First-principles data

* Hf$_3$Pt (Pm-3n, No. 223): LDA electronic DOS in a window of about ±0.2 eV centered on the Fermi energy 1.119 states/eV per atom
* CoNi$_3$Fe$_2$ (P3m1, No. 156): N12 electronic DOS in a window of about ±0.2 eV centered on the Fermi energy 1.177 states/eV per atom, spin polarization near E$_F$ -53.61 %, largest atomic spin magnetic moment 2.360 μ_B